First-principles data

crystal & symmetry & case & method & remark & result \\
\hline
monoclinic KCe3S6 & P21/m, monoclinic & - & r2SCAN+rVV10 & - & volume per atom 26.0 A^3/atom \\
monoclinic KCrP2Se3S4 & C2, monoclinic & - & r2SCAN+rVV10 shifted to the HSE06 gap & - & refractive index n in the crystallographic c direction at λ = 589 nm 2.44; refractive index along the b axis at 589 nm 2.59; refractive index at 589 nm normal to the bc plane 2.74 \\
rhombohedral Bi2SnSe4 & R-3m, rhombohedral & Mössbauer hyperfine parameters of 119Sn & r2SCAN+rVV10 & - & Sn IS vs. CaSnO3 or SnO2 3.74 mm/s; quadrupole splitting (QS) at the Sn site 0.01 mm/s; electric field gradient Vzz at Sn -0.07 ×10²¹ V/m²; electric field gradient asymmetry η at the tin nucleus 0.00 \\
orthorhombic ZrIrP & Pnma, orthorhombic & - & DFT (r2SCAN) & - & ε″ (interband, 3 eV) 19; ε″ (interband, 5 eV) 11 \\
Ti2V2Mo & C2/m & - & DFT (r2SCAN) & metallic, and in good metals electrons carry most of the heat & K/G 3.05; longitudinal sound velocity 5.38 km s⁻¹; transverse elastic wave velocity vt 2.57 km s⁻¹; average sound velocity 2.89 km s⁻¹; T_Debye 347 K; glass limit of κ_lat 0.95 W/m-K \\
monoclinic Na2MoO2F4 & P21/c, monoclinic & - & hybrid DFT (HSE06) & - & calculated energy band gap 5.26 eV \\
trigonal Rb2CrAgH6 & P-3m1, trigonal & - & r2SCAN shifted to the HSE06 gap & - & n(0) 1.83; high-frequency relative permittivity 3.36; real part of the complex refractive index at 589 nm 1.91; Δn(λ → ∞) 0.260; birefringence value (Δn) at λ = 589 nm 0.330; Abbe number (νd) 15 \\
tetragonal Ta3Ru2Rh & P4/mmm, tetragonal & - & DFT (r2SCAN) & metallic, and in good metals electrons carry most of the heat & K/G 3.04; longitudinal sound velocity 5.02 km s⁻¹; transverse elastic wave velocity vt 2.40 km s⁻¹; average sound velocity 2.70 km s⁻¹; T_Debye 320 K; glass limit of κ_lat 0.87 W/m-K \\
hexagonal CsDyS2 & P63/mmc, hexagonal & - & r2SCAN+rVV10 & 4f levels left out & formation energy relative to the convex hull 0.0 meV/atom; crystallographic density Dx 5.25 g/cm^3 \\
monoclinic Li3Tl2I5 & C2/m, monoclinic & - & r2SCAN+rVV10 & - & m*_DOS (electrons) 0.94 m_e; effective density of states in the conduction band at room temperature 2.3e+19 per cm³; energy distance from the lowest conduction band to the next 0.51 eV; effective mass of holes 0.73 m_e; density-of-states mass md* for holes 0.69 m_e; effective density of states for holes at room temperature 1.4e+19 per cm³ \\
MgCoNiSn & F-43m & - & DFT (r2SCAN) & - & 3d-projected local density of states at the Fermi level per eV per cobalt atom 0.36; 3d-projected local density of states at the Fermi level per eV per nickel atom 0.22; 5s-projected local density of states at the Fermi level per eV per tin atom 0.030; 5p-projected local density of states at the Fermi level per eV per tin atom 0.28 \\
monoclinic SrBi(BF4)F6 & P21/c, monoclinic & - & DFT (r2SCAN) & - & calculated minimum vertical band gap in the presence of SOC 3.52 eV \\
tetragonal Ti2Ga2Al & P4/m, tetragonal & - & DFT (r2SCAN) & - & small-sphere absorption in water over the 400–700 nm range 13 μm²/μm³; small-sphere absorption in water over the 700–1350 nm range 5.3 μm²/μm³ \\
orthorhombic Sr3IrCu & Pmmn, orthorhombic & Mössbauer hyperfine parameters of 193Ir & DFT (r2SCAN) & - & Ir IS vs. Ir metal 1.91 mm/s \\
monoclinic La3AgAl & C2/m, monoclinic & - & DFT (r2SCAN) & - & bulk modulus B 38 GPa \\
tetragonal ordered La3In0.5Al0.5 & P4/mmm, tetragonal & - & DFT (r2SCAN) & - & absorptive part ε2 of the interband dielectric function averaged from 800 to 2500 nm 43 \\